Calculated properties

Re3FeCo4 (I4/mmm) by DFT (PBEsol) => mass density 15.04 g/cm³, avg. NN distance rNN 2.518 Å, lattice constant a 3.610 Å, unit-cell edge length c 14.41 Å, average Re-site bond length (12 nearest neighbors) 2.562 Å
Ta2Mn2Cr3Ru (Pmmm) by DFT (PBEsol) (remark: doubtful) => mass density 11.38 g/cm³, avg. NN distance rNN 2.557 Å, lattice constant a 3.025 Å, b-axis length 4.196 Å, unit-cell edge length c 8.383 Å, average Ta-site bond length (14 nearest neighbors) 2.757 Å
trigonal CaGeF6 (P-31c, trigonal) by DFT (r2SCAN) => mass density 3.441 g/cm³, avg. NN distance rNN 1.865 Å, lattice constant a 5.116 Å, unit-cell edge length c 9.655 Å, average Ca-site bond length (6 nearest neighbors) 2.271 Å
tetragonal Rb2SnBrI3 (I4mm, tetragonal) by hybrid DFT (HSE06) => mass density 3.576 g/cm³, avg. NN distance rNN 3.156 Å, lattice constant a 6.207 Å, unit-cell edge length c 18.08 Å, avg. 1NN shell distance (Rb site) 4.024 Å
cubic MoCr4In (F-43m, cubic) by DFT (r2SCAN) => mass density 8.644 g/cm³, avg. NN distance rNN 2.557 Å, lattice constant a 6.852 Å, average In-site bond length (16 nearest neighbors) 2.873 Å
BaCaP (P4/nmm) by DFT (PBEsol) => mass density 4.002 g/cm³, avg. NN distance rNN 3.023 Å, lattice constant a 4.639 Å, unit-cell edge length c 8.036 Å, average P-site bond length (9 nearest neighbors) 3.218 Å
cubic MoFe4Au (F-43m, cubic), -2% biaxial strain in the (001) plane by DFT (PBEsol) (remark: doubtful) => mass density 11.93 g/cm³, avg. NN distance rNN 2.434 Å, minimum first-shell coordination distance d_min of Au 2.713 Å, maximum distance from Au to its first-shell neighbors 2.859 Å, perpendicular strain ε⊥ along the (001) normal 1.954 %
MgCd2Y3Au2Ag (Amm2), Amm2 order with 33% unlike pairs by DFT (r2SCAN) => mass density 8.278 g/cm³, avg. NN distance rNN 2.888 Å, lattice constant a 7.961 Å, b-axis length 13.31 Å, unit-cell edge length c 7.708 Å
tetragonal Fe4IrCoSi2 (P-4m2, tetragonal) by DFT (PBEsol) => mass density 9.790 g/cm³, avg. NN distance rNN 2.418 Å, lattice constant a 3.987 Å, unit-cell edge length c 5.662 Å, average Co-site bond length (8 nearest neighbors) 2.404 Å
tetragonal Pb3Sn3S2Te4 (P4mm, tetragonal) by DFT (r2SCAN) => mass density 6.810 g/cm³, avg. NN distance rNN 2.955 Å, lattice constant a 4.469 Å, unit-cell edge length c 18.95 Å, avg. 1NN shell distance (Sn site) 3.145 Å
cubic Pb4Po3Te (Pm-3m, cubic) by DFT (r2SCAN) => mass density 9.001 g/cm³, avg. NN distance rNN 3.318 Å, lattice constant a 6.635 Å, average Pb-site bond length (6 nearest neighbors) 3.318 Å
RuBi4Br2 (I4/m), +3% biaxial strain in the (110) plane by r2SCAN+D3(BJ) (remark: doubtful: the cells may differ in a second way, such as a distortion that only some of them made, so their differences needn't come from the stated change) => mass density 8.027 g/cm³, perpendicular strain ε⊥ along the (110) normal -2.171 %